DFT results

Calculations on Au₄Y₃LaGe₄ in C2/m with HSE06 (remark: doubtful: it includes the strain energy of another functional's geometry) yield a ΔE_mix vs. P63/mmc LaAuGe and P63/mmc YAuGe of 2.090 meV/atom.